DFT results

Pb2CdSn3Te6 (space group P4/mmm), neutral Cd-on-Te antisite (next to 1 Cd, 1 Pb and 4 Sn), 24-atom cell | GGA-PBEsol | mean outward NN displacement Δr around the defect -0.023 Å | maximum host-atom displacement Δr_max 0.211 Å
Ge3Si3N8 (space group C2), neutral Ge vacancy (site 1 of 2), 28-atom cell | optB88-vdW | net spin magnetization integrated over the cell 4 μB | maximum spin magnetic moment on a single atom 0.584 μB